When MgPd6Au (P4/mmm) is calculated with DFT-r2SCAN, the elastic constant (C11) is 255 GPa, the elastic constant (C12) is 93.1 GPa, the elastic constant (C13) is 140 GPa, the elastic constant (C33) is 195 GPa, the elastic constant (C44) is 64.2 GPa and the elastic constant (C66) is 21.1 GPa. We ran DFT-r2SCAN on La3RuN (Pnma) and found that its colour CIELAB (L*) is 75, its colour CIELAB (a*) is 1, its colour CIELAB (b*) is 1 and its colour CIELAB (C*) is 2.